Simulation summary

According to DFT-PBEsol, Mo3Co3Ni2 (Pmm2) (on the lattice of Mo3Co3Pt2) has a longitudinal sound speed in the polycrystalline material of 5.050 km/s, an aggregate shear-wave velocity V_S of 2.535 km/s and a θ_D^el of 354.1 K.
At the DFT-r2SCAN level, ordered Mg0.5Cd0.5Te (No. 160) shows an E_f of -0.81 eV atom⁻¹.
According to PBEsol0, SnGe5SeTe5 (No. 8) (under uniaxial strain of +3% in the [001] direction) (remark: doubtful: the cells may differ in a second way, such as a distortion that only some of them made, so their differences needn't come from the stated change) has a calculated E_g (direct) of 1.282 eV.
At the PET-OMat-S (machine-learned potential) level, HfRh4In2Si (P4/mmm) shows a cell volume per atom of 16.0 Å³ per atom.
At the DFT-PBEsol level, Na2YAsO4 (No. 10) shows an electron effective mass m* of 0.45 m_0.
At the HSE03 level, Zr3Ru3Si2Ge (No. 174) shows a calculated energy gap of 0.00 eV.
At the DFT-PBEsol level, ordered Ge1.5Si1.5N4 (No. 146) ((0001) plane strained biaxially by +1.5%, remaining dimensions unchanged) shows an average nearest-neighbor distance of 1.782 Å, a shortest N nearest-neighbour distance of 1.747 Å and a largest N–ligand distance in the first coordination shell of 1.875 Å.
At the rSCAN level, ordered GaTe0.5S0.5 (No. 123) (at p = 3 GPa) (remark: doubtful) shows an average DOS within approximately ±0.2 eV of the Fermi level of 0.316 states/eV per atom.